DFT results

We ran r2SCAN+SOC on a neutral vacant Te site ($\mathrm{Va_{Te}}$) (6-fold site) in a sheet of ScTe$_3$ (32-atom simulation cell) and found that its DOS within ~0.4 eV of E$_F$ is 0.257 states/eV per atom. When Ga8TaTe7 in P-3m1 (far pair) is calculated with DFT (LDA), the DOS within ~0.4 eV of E$_F$ is 0.251 states/eV per atom. When Zr substituting for La in La3HfBi5 in P63/mcm (1 in 12) is calculated with DFT (r2SCAN) (remark: doubtful), the DOS within ~0.4 eV of E$_F$ is 0.303 states/eV per atom. We ran MGGAC on Mo on the Pd site ($\mathrm{Mo_{Pd}}$) in PdNiGe in P4/nmm (doped with 25% molybdenum) and found that its DOS within ~0.4 eV of E$_F$ is 0.596 states/eV per atom.